Crystal  Symmetry  Case  Theory  Remark  Result
Co3Pt  Pm-3m  -  r²SCAN  -  density of electronic states g(E) within roughly 0.2 eV on either side of the Fermi level 0.681 states/eV per atom; average electron speed at the Fermi level 4.158 10⁵ m/s; spin polarization P close to the Fermi level -73.69 %; maximum site-projected spin moment 2.080 μB
L12 NbRu₃  Pm-3m  ε_biax = -2.4% in the (111) plane  LDA  -  average volume per atom 13.6 Å3/atom
Ge1 Si1  P6₃mc  -  r²SCAN  -  frequency of the lowest Γ-point optical mode (negative values denote imaginary frequencies) 53.95 cm-1
In3GaTeS3  Pm  +1.5% biaxial strain in the (001) plane  r²SCAN+D3(BJ)  without LO-TO splitting  ω_max(Γ) 339 cm-1
Al2 Hf1 Mn3  P4/mmm  -  LDA  doubtful: it relaxed to a cell whose proportions differ from the given one's by over 8%  formation energy -0.15 eV atom⁻¹
Ni1 Pt1 Sr1  Imma  -  SevenNet-0 (machine-learned potential)  -  VRH shear modulus G 31.66 GPa; VRH-averaged elastic modulus E 85.75 GPa; Poisson's ratio from the Hill-averaged bulk and shear moduli 0.354; longitudinal sound velocity v_l (polycrystalline) 3.735 km/s; polycrystalline transverse sound velocity 1.774 km/s; Debye characteristic temperature from elastic data 223.5 K
Ga1 Hf4 In1  C2/m  -  HSE  -  average volume per atom 21.0 Å3/atom
Nb3 Se2 Ta1  P4mm  ε_biax = -1.5% in the (001) plane  LDA (VWN)  -  calculated E_gap 0.00 eV